Simulation summary

| Crystal | Symmetry | System | Functional | Remark | Result |
|---|---|---|---|---|---|
| InGa2N3 | Cmc21 | In vacancy | r2SCAN with HSE06 band edges | further charges may be stable | ZPL energy for hole capture by the -1 charge state 1.25 eV; dFC (hole capture, initial charge state -1) 0.28 eV; mean phonon energy of the q → q + 1 hole-capture transition with q = -1 45 meV; Huang–Rhys factor (lower bound) for hole capture in the -1 charge state 6.3; classical hole capture barrier (q = -1) 0.82 eV; peak photon energy emitted if hole capture by the -1 charge state is radiative 0.96 eV |
| Mn3Co | I4/mmm | (101) surface, ending in Mn over Co, Mn and Co | r²SCAN | - | E_vac − EF 3.74 eV |
| hexagonal Ba(BF₄)(PF₆) | P6̄2m, no. 189 | (112̄0) slab, outermost layer 2 F, subsurface BF₂ and 2 F, from the bulk band edges | HSE | - | VBM depth below vacuum 12.48 eV |
| tetragonal TmOI | P4/nmm, no. 129 | Tmᵢ defect | HSE | 4f levels left out | (3+/2+) triple donor level above the valence band 1.60 eV; (3+/2+) triple donor level below the conduction band 2.68 eV; (2+/+) double donor level above the valence band 2.97 eV; (2+/+) double donor level below the conduction band 1.31 eV; (+/0) donor level above the valence band 3.39 eV; (+/0) donor level below the conduction band 0.88 eV |
| wurtzite BeO | - | Beᵢ defect | r2SCAN with HSE06 band edges | further charges may be stable | (2+/+) double donor level above the valence band 6.43 eV; (2+/+) double donor level below the conduction band 3.15 eV; (+/0) donor level above the valence band 6.70 eV; (+/0) donor level below the conduction band 2.88 eV |
| hexagonal La₂O₃ | P3̄m1, no. 164 | Y_La–N_O center | r²SCAN | the host may rearrange around N_O–Y_La(+4); the host may rearrange around N_O–Y_La(+3) | (4+/3+) transition level above the valence band 0.88 eV |
| trigonal MgBr₂ | P3̄m1, no. 164 | (0001) slab, outermost layer Br, subsurface Mg, from the bulk band edges | HSE | - | electron affinity (EA) 2.39 eV |
| hexagonal InGaO₃ | P6₃/mmc, no. 194 | neutral V_Ga defect, Ga-rich | r²SCAN | - | unrelaxed formation energy E_f 10.36 eV; change in net magnetic moment 1 μ_B |
| monoclinic MnW₂Se₂S₄ | Pc, no. 7 | (100) slab, outermost layer S, subsurface W, S and S, from the bulk band edges | HSE | - | VBM depth below vacuum 5.02 eV |
| monoclinic Mg₂Ge₂As₃P | C2, no. 5 | (301̄) slab, outermost layer Mg₂Ge₂As₃P, subsurface Mg₂Ge₂As₃P, from the bulk band edges | r²SCAN | - | electron affinity (EA) 3.87 eV |
| Ga3AlP4 | P-43m | P on Al's site | HSE | - | ZPL energy for hole capture by the +1 charge state 1.31 eV; dFC (hole capture, initial charge state +1) 0.29 eV; mean phonon energy of the q → q + 1 hole-capture transition with q = +1 36 meV; Huang–Rhys factor (lower bound) for hole capture in the +1 charge state 8.2; classical hole capture barrier (q = +1) 0.90 eV; peak photon energy emitted if hole capture by the +1 charge state is radiative 1.02 eV |
| cubic BaCl2 | Fm-3m | (110) surface, ending in half a plane of BaCl2 over BaCl2, from the bulk band edges | r2SCAN+rVV10 | - | electron affinity (EA) 0.99 eV |